| Formula | System | Theory | Remark | Result |
|---|---|---|---|---|
| dried amorphous SiO2, with strained, exposed Si and 1.4 free OH per nm² | C atom (bonded to 3 H and O; one of 4 alike) of intact adsorbed Hf(OMe)4, coverage 0.69 per nm² | r2SCAN+rVV10 | one small patch, and a learned potential made the glass; the surface is metastable, as it has a lower form; at best metastable, as a reacted form is lower | bond length d(C-H) 1.09 Å; bond length d(C-O) 1.41 Å; perpendicular height above the outermost heavy atom of the adsorbate-free substrate 2.9 Å |
| Ru(0001)-p(2×2)-O (θ = 1/4, hcp sites) | C atom (bonded to 3 H and C; one of 2 alike) of intact adsorbed acetone, coverage = 0.99/nm2 | r2SCAN+rVV10 | - | bond length d(C-H) 1.09 Å; C-C bond distance 1.49 Å; perpendicular height above the outermost heavy atom of the adsorbate-free substrate 2.2 Å |
| amorphous HfO<sub>2</sub> surface with OH at an areal density of 6.7 nm⁻² | C atom (bonded to H, C and N; 1.1 Å below the adsorbate-free surface's top heavy atom) of intact adsorbed imidazole, coverage = 0.84/nm2 | r2SCAN+rVV10 | one small patch, and a learned potential made the glass | bond length d(C-H) 1.08 Å; C-C bond distance 1.37 Å; bond length d(C-N) 1.38 Å |
| clean (110) surface of molybdenum | C atom (bonded to 3 H and In; one of 2 alike) of intact adsorbed InMe3, coverage = 0.89/nm2 | r2SCAN+rVV10 | partly dissociated, with a bond stretched by over 18%; at best metastable, as a reacted form is lower | bond length d(C-H) 1.09 Å; bond length d(C-In) 2.19 Å; perpendicular height above the outermost heavy atom of the adsorbate-free substrate 3.6 Å |
| amorphous Al<sub>2</sub>O<sub>3</sub> surface at a coverage of 7.2 F atoms per nm² | C atom (bonded to H and 3 F) of intact adsorbed CHF3, coverage = 0.90/nm2 | r2SCAN+rVV10 | one small patch, and a learned potential made the glass; the surface is metastable, as it has a lower form | bond length d(C-H) 1.09 Å; shortest C–F bond length 1.31 Å; longest C–F bond length 1.45 Å; perpendicular height above the outermost heavy atom of the adsorbate-free substrate 0.7 Å |